DFT results

- Ge(111) with one F on each top Ge atom, etch step (*Ge)3GeF + H2O(g) → (*Ge)2GeF(OH) + *GeH (H2O breaking the Ge-Ge back bond), 1.25 nm² cell: ωB97M-V//r²SCAN+rVV10 (remark: r2SCAN+rVV10 missed its lab check on barriers) forward activation barrier starting from the adsorbed reactant 2.06 eV, transition-state energy vs. reactants at infinite separation 1.47 eV, reverse activation energy 0.97 eV
- hydrogen-passivated germanium (001) surface with 2×1 periodicity, reaction AsH3(g) + H* → AsH2* + H2(g) (exchange with a surface group; the two bonds swap partners) at a surface Sn atom next to Ge, 2.56 nm² cell: RPBE//r²SCAN+rVV10 (remark: not checked against measurements) surface reaction barrier from the adsorbed reactant, E_act 1.27 eV, saddle-point energy relative to the separated reactants 1.45 eV, barrier for the back reaction of the adsorbed products 1.82 eV, effective energy barrier including the desorption step (largest climb from any state to any later state) 1.45 eV
- α-cristobalite SiO₂(101) terminated by 4.9 non-geminal single silanol groups per nm², reaction O-Cu(hfac)* + N2H4 → O-Cu(NHNH2)* + Hhfac (co-reactant's ligand exchange; following O-H* + Cu(hfac)2 → O-Cu(hfac)* + Hhfac; the grafted Cu is bonded to one O of the surface), 1.63 nm² cell: RPBE//r²SCAN+rVV10 (remark: r2SCAN+rVV10 missed its lab check on barriers) surface reaction barrier from the adsorbed reactant, E_act 1.36 eV, saddle-point energy relative to the separated reactants 0.59 eV, barrier for the back reaction of the adsorbed products 0.18 eV, effective energy barrier including the desorption step (largest climb from any state to any later state) 1.36 eV
- Si(100)-(2×1):H (one H per dimer atom), reaction Si-H* + InCp → Si-In* + CpH (ligand exchange on a hydrogen-ended surface), 1.18 nm² cell: rev-vdW-DF2//r²SCAN+rVV10 (remark: not checked against measurements) E(TS) − E(adsorbed reactants) 1.08 eV, relative energy of the TS (separated reactants = 0) 0.75 eV, transition-state energy relative to the adsorbed products 0.55 eV, overall Ea (max. rise from any state to a later state, incl. desorption) 1.08 eV